Calculated properties

With DD-RSH-CAM, we obtain for Cd on Zn's site in MgZn7Se8 (F-43m) (an ordered alloy, on the 4b site with 4 Se neighbours at a mean 2.47 Å) a distance from the Cd atom to its nearest neighbour, Se (charge 0) of 2.59 Å and a displacement of the Cd atom from the lattice site (charge 0) of 0.02 Å.